First-principles data

monoclinic K$_{14}$Fe$_4$O$_{13}$ [P2$_1$/c] by r2SCAN+U → m*$_h$,a 16 m0
monoclinic Rb$_3$ZrF$_7$ [Cm] by DFT-r2SCAN → m*$_h$,b 24 m0, effective hole mass along a direction 9° from the a axis 24 m0
tetragonal Hg$_2$Cd$_2$ZnTe$_5$ [I-4m2] by r2SCAN+rVV10 → hole effective mass m$_h$* in the (001) plane 0.43 m0, hole mass parallel to the c-axis 0.68 m0
BiIn2Se4I [Pnma] by r2SCAN+rVV10 → m*$_h$,b 1.5 m0, m*$_h$,a 1.8 m0, hole mass parallel to the c-axis 2.8 m0
tetragonal AlMoO(PO$_4$)$_2$ [P4/ncc] by r2SCAN+U → hole effective mass m$_h$* in the (001) plane 24 m0, hole mass parallel to the c-axis 47 m0
monoclinic SrBiO$_2$F [P2$_1$/m] by DFT-r2SCAN → effective hole mass along a direction 2° from the a axis 0.88 m0, m*$_h$,b 1.3 m0, m$_h$* (2° from c*) 5.5 m0
tetragonal CeHgV$_2$O$_8$ [I-4m2] by DFT-r2SCAN → hole effective mass m$_h$* in the (001) plane 5.7 m0, hole mass parallel to the c-axis 9.3 m0
monoclinic BaMn(PO$_4$)ClF [P2$_1$/c] by r2SCAN+U → m$_h$* (4° from c) 2.5 m0, m*$_h$,b 2.9 m0, hole mass 4° off the bc-plane normal 13 m0
orthorhombic ZrSn$_2$Se$_4$ [Pbam] by r2SCAN+rVV10 → m*$_h$,a 0.31 m0, hole mass parallel to the c-axis 0.77 m0, m*$_h$,b 1.0 m0
monoclinic AgZrSi$_2$O$_7$ [C2] by DFT-r2SCAN → m*$_h$,b 4.0 m0, effective mass of holes in the [101] direction 4.3 m0, hole effective mass at 19° from [10−1] 15 m0
monoclinic Sr$_2$PbSnO$_6$ [P2$_1$/c] by DFT-r2SCAN → effective hole mass along a direction 12° from the a axis 2.3 m0, m*$_h$,b 2.6 m0, m$_h$* (12° from c*) 3.0 m0
orthorhombic Gd$_2$TeO$_6$ [P2$_1$2$_1$2$_1$] by DFT-r2SCAN → hole mass parallel to the c-axis 13 m0, m*$_h$,a 20 m0, m*$_h$,b 20 m0
tetragonal AgGa$_5$Se$_8$ [P-42m] by r2SCAN+rVV10 → hole effective mass m$_h$* in the (001) plane 0.66 m0, hole mass parallel to the c-axis 21 m0
Cu2MnSnSe3S [Cm] by DFT-r2SCAN → m$_h$* (9° from c) 0.69 m0, m*$_h$,b 1.4 m0, hole mass 9° off the bc-plane normal 1.9 m0
triclinic Ca$_2$FeWO$_6$ [P-1] by r2SCAN+U → hole effective mass at 3° from [011] 3.0 m0, hole mass 3° off the bc-plane normal 45 m0
monoclinic K$_3$Pm$_2$BiSe$_6$ [C2/m] by r2SCAN+rVV10 → m*$_h$,a 1.2 m0, m*$_h$,b 1.3 m0, effective hole mass along the ab-plane normal 9.8 m0